Simulation summary

Q: What does r2SCAN+rVV10 give for AlB2-type YSi2 (10-10) on top of Fe2B (101)?
A: The work of separation W_sep is 3.68 J/m^2, the minimum distance across the interface d_min is 2.10 Å and the interfacial contact potential is 0.415 eV.

Q: What does r²SCAN give for Na2Sr6Ni [Fm-3m]?
A: The magnetization M is 0.00 μB per atom.

Q: What does r2SCAN+rVV10 with HSE06 band edges give for F-43m InP(111)A on Fm-3m Li2O(111), fit 2?
A: The Ev(InP) - Ev(Li2O) is 2.12 eV and the Ec(InP) - Ec(Li2O) is -3.16 eV.

Task: estimate the r2SCAN+rVV10 result for InTe (110) on top of Cu2SiSe3 (010).
Answer: minimum distance across the interface d_min 2.64 Å and interface dipole (ID) -0.591 eV

Q: What does r2SCAN+rVV10 give for TaN (10-10) (P-6m2) on top of GeAsSe (001), lattice match 2 (remark: this method failed a lab check: work of separation)?
A: The work of separation W_sep is 0.328 J/m^2.

Q: What does r²SCAN give for amorphous SiO2/HfO2 with an oxide layer of 50% Gd and 50% Mg (remark: a learned potential made the glass)?
A: The Vth shift is -0.259 V, the thickness increase is 2.07 Å and the energy difference ΔE per cation relative to the parent oxide crystal is -0.044 eV.

Task: estimate the r2SCAN+rVV10 with HSE06 band edges result for Pm-3m Na3OCl(100) on Cmc21 BaZnF4(010).
Answer: Ev(Na3OCl) - Ev(BaZnF4) 3.47 eV and Ec(Na3OCl) - Ec(BaZnF4) -0.0321 eV

Task: estimate the r2SCAN+rVV10 with HSE06 band edges result for the hexagonal BN (0001)/Si (110) interface, lattice match 4.
Answer: Ev(BN) - Ev(Si) -1.65 eV and Ec(BN) - Ec(Si) 2.76 eV

Q: What does r²SCAN give for ThNiAs2 [P4/nmm] (remark: the crystal is unstable)?
A: The −ΔE for reaction with Mg(s) is 1.58 eV per Mg atom.

Task: estimate the r2SCAN with HSE06 band edges result for a film of CoCr on a-HfSiO4 (remark: a learned potential made the glass; doubtful).
Answer: Schottky barrier Φp 4.50 eV

Task: estimate the r2SCAN+rVV10 result for TaC (100) on top of LaScO3 (100) (remark: this method failed a lab check: work of separation).
Answer: work of separation W_sep 1.91 J/m^2

Q: What does r2SCAN+rVV10 give for Fm-3m LiBr(100) on F-43m InP(100)?
A: The work of separation W_sep is 0.328 J/m^2, the minimum distance across the interface d_min is 2.60 Å and the interface dipole (ID) is -0.0332 eV.